Simulation summary

pristine In₀.₅Ga₀.₅As(110), surface In atom (bonded to 3 As, and to Cl of the adsorbate; 0.3 Å below the adsorbate-free surface's top heavy atom) beside reacted Cl2 (split into Cl (on In) and Cl (on As)), coverage 0.69 per nm²
functional: HSE06 ΔSCF on r2SCAN+rVV10 geometries
remark: its lab check passed, but had no case like this; the alloy is an ordered stand-in; its calibration, in a metal, may not carry over; other products may be lower
core-level In 3d5/2 binding energy (from the vacuum level of the adsorbate-free surface, calibrated to one measured line): 449.14 eV

NH₂/NH-terminated β-Si₃N₄(0001) (6.0 NH₂ nm⁻², 6.0 NH nm⁻²), band of the scissor of NH2 bonded to Si (3 modes per cell) at the reacting site before the step N-H* + RuCp2 → N-Ru(C5H5)* + CpH, 1.5 nm² cell
functional: HSE06-D3(BJ)
remark: such values missed their lab check in r2SCAN+rVV10
harmonic wavenumber (intensity-weighted mean): 1537 cm-1

monoclinic HfO₂ (P2₁/c, No. 14), complex of substitutional Nb on the Hf site and interstitial H, charge +1, spin 1/2, about C1 symmetry, nucleus: H with 1 O at 0.98 Å and 1 Nb at 2.33 Å, part of the defect, 2.33 Å from the atom with the most spin
functional: r2SCAN on HSE06 geometries
isotropic ¹H hyperfine coupling a: 17.8 MHz
axial ¹H hyperfine coupling b (A∥ = a + 2b): 5.32 MHz
net spin on the atom (in its Voronoi cell): 0.018 electrons

aqueous-phase Si–As bond cleavage of SiH₂(OH)–AsH₂ by the NH₂O⁻ anion (cluster model of Si doped with As), 3 further explicit waters, etchant at 1 mol/L, associative path
functional: r2SCAN-D4/SMD//B3LYP-D4
remark: this method missed its lab check; the change with temperature is unreliable
log10 of the Eyring rate per bond in s⁻¹ (80 °C, 1 mol/L of etchant): 7.6